First-principles data

amorphous Te<sub>0.51</sub>Sb<sub>0.25</sub>Ge<sub>0.12</sub>Se<sub>0.12</sub> / r2SCAN+rVV10 (remark: a learned potential made the glass) / gravimetric density: 5.658 g/cm³ / elastic modulus: 22.4 GPa / average coordination number Z: 2.69 / mean nearest-neighbour bond distance: 2.792 angstrom / ΔE<sub>form</sub>: -0.0211 eV/atom
amorphous La77Zr23 oxide / DFT-r2SCAN (remark: a learned potential made the glass) / dielectric constant κ (static): 25.2
amorphous Si-N (17 at.% N, balance Si, 2.321 g/cc) / r2SCAN+rVV10 (remark: a learned potential made the glass) / elastic modulus: 122 GPa / mean nearest-neighbour bond distance: 2.218 angstrom / ΔE<sub>form</sub>: -0.0416 eV/atom / pressure: -2.7 GPa
amorphous Te<sub>0.57</sub>Ge<sub>0.43</sub> / r2SCAN with HSE06's shift (remark: a learned potential made the glass) / RI at 1550 nm: 4.633
amorphous Hf33Y25Si24Zr18 oxide / r2SCAN+rVV10 (remark: a learned potential made the glass) / gravimetric density: 6.050 g/cm³ / elastic modulus: 122 GPa / mean cation coordination number: 5.90 / mean nearest-neighbour bond distance: 2.096 angstrom / ΔE<sub>form</sub>: -3.57 eV/atom
amorphous La50Te50 oxide / r2SCAN with HSE06's shift (remark: a learned potential made the glass) / calculated Tauc bandgap E<sub>g</sub>: 3.78 eV / RI at 633 nm: 2.029
amorphous Ge<sub>0.41</sub>Te<sub>0.25</sub>S<sub>0.21</sub>As<sub>0.13</sub> / DFT-r2SCAN (remark: a learned potential made the glass) / dielectric constant κ (static): 21.5
amorphous Al<sub>0.55</sub>Y<sub>0.3</sub>Si<sub>0.09</sub>Hf<sub>0.06</sub>O<sub>1.57</sub> / DFT-r2SCAN (remark: a learned potential made the glass) / dielectric constant κ (static): 12.3
amorphous Se<sub>0.75</sub>Ge<sub>0.15</sub>Sb<sub>0.1</sub> / r2SCAN with HSE06's shift (remark: a learned potential made the glass; this method failed a lab check: Tauc gap, between like materials) / calculated Tauc bandgap E<sub>g</sub>: 1.48 eV
amorphous Ge<sub>0.41</sub>Se<sub>0.3</sub>Te<sub>0.29</sub> / r2SCAN with HSE06's shift (remark: a learned potential made the glass; this method failed a lab check: Tauc gap, between like materials) / calculated Tauc bandgap E<sub>g</sub>: 0.686 eV
amorphous Si-N (36 at.% N, balance Si, 2.362 g/cc) / r2SCAN+rVV10 (remark: a learned potential made the glass) / elastic modulus: 147 GPa / average coordination number Z: 3.56 / mean nearest-neighbour bond distance: 2.017 angstrom / ΔE<sub>form</sub>: -0.489 eV/atom / pressure: -5.9 GPa
amorphous silicon zirconium barium oxynitride (Zr/(Si+Zr+Ba) = 0.14, Ba/(Si+Zr+Ba) = 0.07, N/(N+O) = 0.77) / r2SCAN with HSE06's shift (remark: a learned potential made the glass) / calculated Tauc bandgap E<sub>g</sub>: 3.45 eV / RI at 633 nm: 2.074
amorphous Ti<sub>0.75</sub>Ta<sub>0.15</sub>Al<sub>0.1</sub>O<sub>2.02</sub> / r2SCAN+rVV10 (remark: a learned potential made the glass) / gravimetric density: 4.665 g/cm³ / elastic modulus: 120 GPa / mean cation coordination number: 5.63 / mean nearest-neighbour bond distance: 1.945 angstrom / ΔE<sub>form</sub>: -3.24 eV/atom
amorphous Se<sub>0.7</sub>Ge<sub>0.23</sub>Si<sub>0.07</sub> / a learned potential / specific mass: 3.686 g/cm³ / number density of atoms: 30.02 atoms/nm³ / MCN: 2.604
amorphous Al67B33 oxynitride with 24% N / r2SCAN with HSE06's shift (remark: a learned potential made the glass) / calculated Tauc bandgap E<sub>g</sub>: 5.45 eV / RI at 633 nm: 1.705
amorphous silicon boron oxynitride (B/(Si+B) = 0.27, N/(N+O) = 0.42) / r2SCAN with HSE06's shift (remark: a learned potential made the glass) / calculated Tauc bandgap E<sub>g</sub>: 5.30 eV / RI at 633 nm: 1.683
amorphous Si59Y41 oxide / DFT-r2SCAN (remark: a learned potential made the glass) / energy of formation per atom: -3.283 eV/atom
amorphous Zr<sub>0.66</sub>Si<sub>0.27</sub>Mg<sub>0.07</sub>O<sub>1.93</sub> / r2SCAN with HSE06's shift (remark: a learned potential made the glass) / calculated Tauc bandgap E<sub>g</sub>: 5.28 eV / RI at 633 nm: 1.999
amorphous silicon aluminum oxynitride (Al/(Si+Al) = 0.05, N/(N+O) = 0.65) / DFT-r2SCAN (remark: a learned potential made the glass) / dielectric constant κ (static): 7.07
amorphous Al<sub>0.56</sub>Si<sub>0.44</sub>O<sub>1.72</sub> / r2SCAN with HSE06's shift (remark: a learned potential made the glass) / calculated Tauc bandgap E<sub>g</sub>: 6.21 eV / RI at 633 nm: 1.596
amorphous Si78B22 oxynitride with 21% N / DFT-r2SCAN (remark: a learned potential made the glass) / dielectric constant κ (static): 4.57
amorphous Ti<sub>0.35</sub>La<sub>0.32</sub>Zr<sub>0.18</sub>Si<sub>0.15</sub>O<sub>1.84</sub> / r2SCAN with HSE06's shift (remark: a learned potential made the glass) / calculated Tauc bandgap E<sub>g</sub>: 4.58 eV / RI at 633 nm: 2.085
amorphous Nb<sub>0.92</sub>Si<sub>0.08</sub>O<sub>2.46</sub> / r2SCAN+rVV10 (remark: a learned potential made the glass) / mean cation coordination number: 5.34 / mean nearest-neighbour bond distance: 1.927 angstrom / ΔE<sub>form</sub>: -2.85 eV/atom
amorphous La<sub>0.5</sub>Zr<sub>0.21</sub>Hf<sub>0.18</sub>Ti<sub>0.11</sub>O<sub>1.75</sub> / r2SCAN+rVV10 (remark: a learned potential made the glass) / gravimetric density: 6.406 g/cm³ / elastic modulus: 103 GPa / mean cation coordination number: 6.57 / mean nearest-neighbour bond distance: 2.306 angstrom / ΔE<sub>form</sub>: -3.72 eV/atom
amorphous Te<sub>0.38</sub>Ge<sub>0.31</sub>S<sub>0.31</sub> / r2SCAN with HSE06's shift (remark: a learned potential made the glass) / RI at 1550 nm: 3.157
amorphous Ta<sub>0.89</sub>Sr<sub>0.11</sub>O<sub>2.34</sub> / r2SCAN+rVV10 (remark: a learned potential made the glass) / gravimetric density: 7.310 g/cm³ / elastic modulus: 89.0 GPa / mean cation coordination number: 5.87 / mean nearest-neighbour bond distance: 2.048 angstrom / ΔE<sub>form</sub>: -3.08 eV/atom
amorphous Al<sub>0.51</sub>Ba<sub>0.39</sub>Hf<sub>0.1</sub>O<sub>1.35</sub> / DFT-r2SCAN (remark: a learned potential made the glass) / dielectric constant κ (static): 11.8
amorphous W59Mo41 / DFT-r2SCAN (remark: a learned potential made the glass) / gravimetric density: 15.04 g/cm³ / average coordination number Z: 12.9 / mean nearest-neighbour bond distance: 2.888 angstrom / ΔE<sub>form</sub>: 0.374 eV/atom
amorphous Sb<sub>0.29</sub>S<sub>0.24</sub>Se<sub>0.24</sub>Ge<sub>0.23</sub> / r2SCAN+rVV10 (remark: a learned potential made the glass) / gravimetric density: 4.591 g/cm³ / elastic modulus: 23.3 GPa / average coordination number Z: 2.80 / mean nearest-neighbour bond distance: 2.524 angstrom / ΔE<sub>form</sub>: -0.125 eV/atom
amorphous Zr<sub>0.67</sub>Ge<sub>0.05</sub>Te<sub>0.28</sub>O<sub>2</sub> / r2SCAN+rVV10 (remark: a learned potential made the glass) / gravimetric density: 5.344 g/cm³ / elastic modulus: 96.9 GPa / mean cation coordination number: 5.59 / mean nearest-neighbour bond distance: 2.081 angstrom / ΔE<sub>form</sub>: -2.83 eV/atom
amorphous Al<sub>0.58</sub>Lu<sub>0.29</sub>Si<sub>0.13</sub>O<sub>1.57</sub> / r2SCAN with HSE06's shift (remark: a learned potential made the glass) / calculated Tauc bandgap E<sub>g</sub>: 5.85 eV / RI at 633 nm: 1.732
amorphous Al74Mg18Ba8 oxynitride with 13% N / r2SCAN+rVV10 (remark: a learned potential made the glass) / gravimetric density: 3.337 g/cm³ / elastic modulus: 130 GPa / mean cation coordination number: 4.54 / mean nearest-neighbour bond distance: 1.982 angstrom / ΔE<sub>form</sub>: -2.91 eV/atom